compound & symmetry & functional & meta-GGA (r2SCAN) adsorption energy for *O [eV] & meta-GGA (r2SCAN) adsorption energy for *N [eV] & difference in adsorption energies (N minus O) at the r²SCAN level [eV] \\
\hline
rhombohedral Sc2Fe3Ir(10-11) & R-3m, #166 & r2SCAN & -2.14 & -1.42 & 0.72 \\